gaseous ZrH(vinyl)3, name: hydridotrivinylzirconium by ωB97M-V//ωB97X-D3(BJ) -> proportion of Zr 4d character in the extra electron's orbital at the rearranged anion geometry 72 %, proportion of C 2p character in the extra electron's orbital at the rearranged anion geometry 25 %, spatial extent (rms radius) of the excess-electron orbital in the anion at its rearranged geometry 2.1 angstrom
isolated W atom adsorbed on Ru(0001) covered by two pseudomorphic Pt overlayers by transition-state theory on r²SCAN+rVV10 (remark: not checked against measurements; the adatom is metastable, as it's lower once it enters or rearranges the surface; the added element's arrangement is assumed; the prefactor is assumed, and may be tenfold off) -> single-path hopping rate in the most favourable direction at 25 °C 1.3e+10 s⁻¹, single-path hopping rate in the most favourable direction at 100 °C 5.5e+10 s⁻¹, single-path hopping rate in the most favourable direction at 250 °C 3.2e+11 s⁻¹